crystal	space group	theory	remark	result
monoclinic Fe5Co3B8	Cm	r2SCAN meta-GGA	doubtful	density of states within about 0.4 eV of the Fermi level 0.502 states/eV per atom; spin polarisation near the Fermi level -43.21 %; largest spin moment on one atom 1.656 μB
orthorhombic Ba5Ca	Amm2	DFT (PBEsol)	-	density of states within about 0.4 eV of the Fermi level 1.607 states/eV per atom